{"formula": "orthorhombic NaBi3O4Br2(110) slab", "sg": "Amm2, No. 38", "case": "7.8 Å film", "xc": "DFT (PBEsol)", "E_vac − E_CBM [eV]": 3.15}
{"formula": "monoclinic Ag2Al(010) slab", "sg": "P2_1/m, No. 11", "case": "6.0 Å film", "xc": "TM", "near-Fermi-level density of states (DOS, window half-width ≈ 0.2 eV) [states/eV per atom]": 0.303}
{"formula": "β-Y2Si2O7", "sg": "C2/m, No. 12", "case": "Rh_Si defect, 1 in 6", "xc": "DFT (PBEsol)", "M_tot per cell [Bohr magnetons]": 1, "largest single-site spin moment (m_max) [Bohr magnetons]": 0.458}
{"formula": "tetragonal WPtNi2(100) slab", "sg": "I-4m2, No. 119", "case": "7.3 Å film", "xc": "DFT (r2SCAN)", "theoretical electronic band gap [eV]": 0.00}
{"formula": "Y4PdAg2Ga", "sg": "R-3m", "xc": "r2SCAN+D3(BJ)+SOC", "near-Fermi-level density of states (DOS, window half-width ≈ 0.2 eV) [states/eV per atom]": 0.642}
{"formula": "In3BN4", "sg": "P63mc", "xc": "hybrid DFT (HSE06)", "E_f [eV per atom]": -0.01}
{"formula": "anti-CdI2-type Ti2O", "sg": "P-3m1, No. 164", "case": "S_O defect, 1 in 9", "xc": "hybrid DFT (HSE06)", "ΔE_sub [eV]": 3.94}
{"formula": "ScPdAuZn", "sg": "F-43m", "xc": "DFT (r2SCAN)", "E_f [eV per atom]": -0.72}
{"formula": "RhBiS", "sg": "P213", "case": "Te substituting for Bi, 1 in 8", "xc": "DFT (PBEsol)", "ΔE_sub [eV]": 0.08}
{"formula": "rhombohedral Mg3Zn4Se7", "sg": "R3m, No. 160", "case": "S_Se defect (site 7 of 7), 1 in 21", "xc": "DFT (r2SCAN)", "ΔE_sub [eV]": -0.44}
{"formula": "Mg2Cd2S3Te", "sg": "P3m1", "case": "P substituting for Te, 1 in 4", "xc": "hybrid DFT (HSE06)", "theoretical energy gap between occupied and unoccupied states [eV]": 0.000}
{"formula": "trigonal GeSb4Se4", "sg": "P-3m1, No. 164", "case": "Pb_Ge defect, 1 in 4", "xc": "r2SCAN+rVV10", "ΔE_sub [eV]": -0.87}
{"formula": "trigonal ScGaAl4N6", "sg": "P3m1, No. 156", "case": "P_N defect (site 2 of 6), 1 in 24", "xc": "DFT (r2SCAN)", "ΔE_sub [eV]": 4.30}
{"formula": "tetragonal Ca9Ag18CdGa17", "sg": "I4mm, No. 107", "xc": "DFT (r2SCAN)", "near-Fermi-level density of states (DOS, window half-width ≈ 0.4 eV) [states/eV per atom]": 0.465}
{"formula": "triclinic Co3AlSi5", "sg": "P-1, No. 2", "case": "Si_Co^0 defect (next to 1 Al and 7 Si), 36-atom cell", "xc": "DFT (r2SCAN)", "near-Fermi-level density of states (DOS, window half-width ≈ 0.4 eV) [states/eV per atom]": 0.335}
{"formula": "cubic YIn7", "sg": "Fm-3m, No. 225", "case": "O_i^0 defect, 32-atom cell, Y-rich", "xc": "r2SCAN+D3(BJ)", "remark": "doubtful: it includes the strain energy of another functional's geometry", "formation enthalpy [eV]": -2.87}
{"formula": "rhombohedral CaZnAsH(11-20) slab", "sg": "R-3m, No. 166", "case": "10.2 Å film", "xc": "DFT (LDA)", "ionisation energy [eV]": 4.24}
{"formula": "rhombohedral SnS2", "sg": "R-3m, No. 166", "case": "sheet, 2 layers", "xc": "HSE06+D3", "ionisation energy [eV]": 7.38, "lab value": "SnS2 (P-3m1): ionisation energy = 6.44 eV (single crystal, 300 K, slight surface contamination, possible band bending, XPS)"}
{"formula": "rhombohedral Pt3Cu5", "sg": "R-3m, No. 166", "case": "v_Pt^0 defect, 32-atom cell", "xc": "DFT (r2SCAN)", "near-Fermi-level density of states (DOS, window half-width ≈ 0.4 eV) [states/eV per atom]": 0.498}
{"formula": "tetragonal CsMnAs", "sg": "P4/nmm, No. 129", "case": "Li_Mn defect, 1 in 8", "xc": "DFT (r2SCAN)", "remark": "doubtful: the cell's symmetry or starting geometry may have kept it from a lower structure", "near-Fermi-level density of states (DOS, window half-width ≈ 0.4 eV) [states/eV per atom]": 0.403, "spin polarization ratio near the Fermi energy [%]": 24.95, "M_tot per cell [Bohr magnetons]": 3.927}
{"formula": "orthorhombic CaFeOSe", "sg": "Pnma, No. 62", "case": "v_Fe^0 defect, 32-atom cell, from the pure elements", "xc": "DFT (r2SCAN)", "formation enthalpy [eV]": 0.93}
{"formula": "Ba2IrBiN", "sg": "P4/mmm", "case": "Sb substituting for Ir, 1 in 6", "xc": "r2SCAN+SOC", "near-Fermi-level density of states (DOS, window half-width ≈ 0.4 eV) [states/eV per atom]": 0.407}
{"formula": "La2Pd4GeAs3", "sg": "P-4m2", "case": "neutral Pd vacancy (site 3 of 3), 30-atom cell", "xc": "DFT (PBEsol)", "near-Fermi-level density of states (DOS, window half-width ≈ 0.4 eV) [states/eV per atom]": 0.467}
{"formula": "Hf2Ga2Al", "sg": "P4/mbm", "case": "Ti substituting for Hf, 1 in 16", "xc": "MS-PBEl", "remark": "doubtful: it includes the strain energy of another functional's geometry", "ΔE_sub [eV]": 0.24}